Calculated properties

HLE17 run on LaAu4ZnAl2 (R-3m, No. 166), neutral Al-on-Au antisite defect (4-fold site), 32-atom simulation cell finished: DOS within ~0.4 eV of EF = 0.849 states/eV per atom
HSE06 run on La2TiIr4Ge3 (P-4m2, No. 115), neutral H interstitial, 30-atom supercell, elemental reference states (remark: doubtful: it includes the strain energy of another functional's geometry) finished: E_f = -0.2 eV